Computed values

According to HSE06, Sb substituting for P in BSi2P in I-42d (1 in 16) has a calculated maximum gap around the Fermi energy of 0.854 eV and a calculated HOMO-LUMO gap of 0.854 eV. At the r2SCAN level, Fe<sub>2</sub>EuSi<sub>2</sub> in I4/mmm, #139 (remark: doubtful: it relaxed to a cell whose proportions differ from the given one's by over 8%) shows a N(E) within ~0.4 eV of E<sub>F</sub> of 1.521 states/eV per atom, a spin polarization near the Fermi level of 62.81 %, a Voigt–Reuss–Hill shear modulus of 61.22 GPa, a Young's modulus (Voigt–Reuss–Hill average) of 152.5 GPa, a maximum local spin moment of 6.643 μB and a ν<sub>VRH</sub> of 0.245. At the PBEsol+DMFT level, CaMnRhP2 in I-4m2 shows a highest long-lived on-site d-electron moment in the paramagnetic (PM) phase of 0.436 μB, a largest unscreened (instantaneous) d-shell local moment of 1.967 μB and a quasiparticle mass renormalisation of 1.366. According to AM05, the (11-20) surface of SrHOCl in P63mc (8.2 Å film) has a VBM depth below vacuum of 5.56 eV. According to MS0, MgIrGe in P-62m (remark: doubtful) has a N(E) within ~0.2 eV of E<sub>F</sub> of 0.343 states/eV per atom. According to rVV10, Nb<sub>2</sub>TiSnS<sub>8</sub> in C2, #5 has a N(E) within ~0.4 eV of E<sub>F</sub> of 0.421 states/eV per atom. At the r²SCAN+D3(BJ)-ATM level, the (010) surface plane of TaO<sub>2</sub> in P2<sub>1</sub>/c, #14 (9.6 Å thick layer) shows a VBM depth below vacuum of 4.66 eV. According to HSE06, the (001) surface plane of Al in P4<sub>1</sub>32, #213 (10.4 Å thick layer) (remark: doubtful: it includes the strain energy of another functional's geometry) has a surface energy of 0.93 J m-2. As measured, Al (Fm-3m) has a mean surface energy of 0.98 J/m² (crystal-vapor). At the r2SCAN level, a neutral Zn vacancy in La5ZnPb3 in P63/mcm (36-atom cell, from the pure elements) shows an E<sub>f</sub> of 0.28 eV. At the rMS-RPBEl level, phosphorus replacing tellurium in ScTeSe in Cmcm, #63 (12.5% P-doped) shows a N(E) within ~0.4 eV of E<sub>F</sub> of 0.187 states/eV per atom. According to r2SCAN, the (110) surface of HC2N3 in Cmc21 (11.6 Å film) has a VBM depth below vacuum of 6.82 eV. At the r²SCAN+rVV10 level, ordered Sn<sub>0.8</sub>Ge<sub>0.2</sub>SSe in Cm, #8 (remark: doubtful) shows an orientationally averaged effective hole mass (harmonic average) of 0.663 m_e. According to PBEsol, a neutral zirconium monovacancy (site 3 of 3) in Zr<sub>5</sub>S<sub>8</sub> in C2/m, #12 (26-atom simulation cell) has a N(E) within ~0.4 eV of E<sub>F</sub> of 0.325 states/eV per atom. At the MS-PBEl level, SnPdBa in P2<sub>1</sub>3, #198 (remark: doubtful: it includes the strain energy of another functional's geometry) shows a ΔE<sub>f</sub> of -0.80 eV atom⁻¹. At the LDA level, calcium replacing indium in delafossite InAgO<sub>2</sub> (1 of 7 replaced) (remark: doubtful: it includes the strain energy of another functional's geometry) shows a ΔE<sub>sub</sub> of -1.93 eV. According to PBEsol, neutral interstitial fluorine in ordered Cd<sub>0.375</sub>Hg<sub>0.125</sub>Zn<sub>0.5</sub>S in Pm, #6 (32-atom supercell, referenced to the pure elements) has an E<sub>f</sub> of -1.31 eV. According to PBEsol, the (100) surface of CaPdPtGe2 in I-4m2 (8.6 Å film) has an electron work function of 4.05 eV. According to HSE12s, the (11-20) surface of KPF6 in R-3 (3.7 Å film) has an E<sub>vac</sub> − E<sub>CBM</sub> of 1.22 eV. According to r²SCAN+D3(BJ), an isolated sheet of BiTeSe<sub>4</sub> in P2/m, #10 (number of layers: 2) has a N(E) within ~0.2 eV of E<sub>F</sub> of 0.450 states/eV per atom. According to HSE06, a neutral germanium antisite on the palladium site (site 2 of 4) in Pd<sub>9</sub>Zr<sub>2</sub>Ge in P4/mmm, #123 (24-atom simulation cell) has a N(E) within ~0.4 eV of E<sub>F</sub> of 0.398 states/eV per atom. According to HSE12, palladium replacing platinum (next to 12 Pt) in SnPt<sub>7</sub> in Fm-3m, #225 (1 of 28 replaced) has a N(E) within ~0.4 eV of E<sub>F</sub> of 0.689 states/eV per atom. According to MACE-MPA-0 (machine-learned potential), Hg<sub>4</sub>Mg<sub>2</sub>S<sub>2</sub>TeSe<sub>3</sub> in Cm, #8 has a bulk modulus B of 39 GPa. According to HISS, the (010) surface plane of Al<sub>6</sub>Ni<sub>5</sub>Pt in Cmmm, #65 (12.3 Å thick layer) has a calculated electronic band gap of 0.00 eV. At the PBEsol level, boron replacing oxygen in A-site-ordered perovskite Cu<sub>3</sub>Cr<sub>4</sub>LaO<sub>12</sub> (1 of 24 replaced) shows a ΔE<sub>sub</sub> of 5.10 eV. According to HSE06, antimony replacing tellurium (site 2 of 4) in ordered HgSe<sub>0.125</sub>Te<sub>0.875</sub> in P-42m, #111 (1 of 14 replaced) has a ΔE<sub>sub</sub> of 1.19 eV. According to SG4, Ca4MgAg3 in P4/mmm has a N(E) within ~0.4 eV of E<sub>F</sub> of 0.735 states/eV per atom. According to MS-PBEl, Sn<sub>2</sub>Mg<sub>2</sub>Sr in P4/nmm, #129 (remark: doubtful: it includes the strain energy of another functional's geometry) has a ΔE<sub>f</sub> of -0.44 eV atom⁻¹. According to PBEsol, a neutral N vacancy (next to 1 Ge and 3 Si) in SnGe2Si3N8 in R-3m (28-atom cell, from the pure elements) has an E<sub>f</sub> of 3.57 eV. At the DD-PBE0 level, ordered Sc<sub>0.5</sub>Ga<sub>0.5</sub>N in R-3m, #166 shows a calculated maximum gap around the Fermi energy of 2.233 eV and a calculated HOMO-LUMO gap of 2.233 eV. According to SG4, the (100) surface plane of NiScC<sub>2</sub> in P4/nmm, #129 (8.3 Å thick layer) (remark: doubtful: it includes the strain energy of another functional's geometry) has a surface energy of 2.27 J m-2. According to HSE06, the (010) surface plane of PbLi<sub>2</sub>O<sub>3</sub> in C2/c, #15 (9.3 Å thick layer) has a calculated direct band gap of 2.871 eV. At the PET-OMat-S (machine-learned potential) level, a neutral aluminum monovacancy (site 3 of 4) in Al<sub>4</sub>N<sub>3</sub>P in P3m1, #156 (32-atom supercell, referenced to the pure elements) shows an E<sub>f</sub> of 4.95 eV.